Calculated properties

Task: estimate the transition-state theory on rev-vdW-DF2//r2SCAN+rVV10 (no better than guessing on published processes) result for the initial uptake of HfCl4 after the inhibitor acetic acid (100 Pa; a full layer wherever it stays) on bare Cu(111) versus amorphous Al2O3 with 7.2 OH per nm² (precursor at 10 Pa) (remark: this method missed its lab check on sticking probabilities; first steps on ideal surfaces, not a film's selectivity; one patch of a glass that a learned potential made; the limits are for a further step that takes 1 s or no time; the slab has a lower form; this approach missed its lab check on selectivity; uptake on Al2O3 is rough; uptake on Cu(111) is rough).
Answer: lower limit of log10 of the uptake rate on Cu(111) over that on Al2O3 (150 °C) -0.2, lower limit of log10 of the uptake rate on Cu(111) over that on Al2O3 (250 °C) 11.0, lower limit of log10 of the uptake rate on Cu(111) over that on Al2O3 (350 °C) 0.1, upper limit of log10 of the uptake rate on Cu(111) over that on Al2O3 (150 °C) 26.1, upper limit of log10 of the uptake rate on Cu(111) over that on Al2O3 (250 °C) 23.6 and upper limit of log10 of the uptake rate on Cu(111) over that on Al2O3 (350 °C) 23.8